First-principles data

Formula; Case; Theory; Remark; Result
V_O near the Al2O3/Al0.25Ga0.75N(0001) interface; 3.6 Å into the amorphous Al2O3 from interface 1, the Ga face, (0001), of Al0.25Ga0.75N against Al2O3, at a site bonded to 3 Al; HSE06; "one site in one model; a metastable level; includes a wider rearrangement of the stack; not converged with the cell's size; a lower structure may be missing; this method missed its lab check; includes rebonding"; "vertical charge transition level above the Al0.25Ga0.75N VBM (charge +1 → +2) 1.43 eV; reorganisation energy released in charge state +2 after vertical charge transition from +1 1.66 eV; mass-weighted distortion ΔQ (+2/+1) 4.1 amu^½ Å"
threefold-coordinated Ga atom with one dangling bond and three N neighbours, near the interface between Si3N4 and the polar faces of Al0.25Ga0.75N; 0.6 Å into the Al0.25Ga0.75N from interface 1, the metal face, (0001), of Al0.25Ga0.75N against Si3N4; HSE06; "one site in one model; a metastable level; the defect moves or rebonds away from this site; this method failed its lab check on Si and SiC; includes rebonding"; "vertical charge transition level above the Al0.25Ga0.75N VBM (charge 0 → -1) 4.16 eV; mass-weighted distortion ΔQ (0/-1) 6.3 amu^½ Å"